Calculated properties

| compound | system | method | remark | result |
|---|---|---|---|---|
| (221)[1-10] Σ9 symmetric tilt grain boundary in fcc Cu | tension normal to the boundary at 0 K, lateral lattice fixed, 40-site bicrystal, minimum width 2.5 Å, boundary spacing 12 Å, 450 eV cutoff | r2SCAN meta-GGA | a rearranged structure's, as it gave way in part first, so it may depend much on the loading steps | mean lateral stress at the peak normal stress (tension positive) 13.5 GPa; shear stress on the boundary plane at the peak normal stress 0.0 GPa |
| bulk bcc Mo without defects | pulled normal to (332) at 0 K with the lateral lattice held and no shear, in its smallest cell, which allows no slip | r2SCAN meta-GGA | - | mean lateral stress at the peak normal stress (tension positive) 30.1 GPa |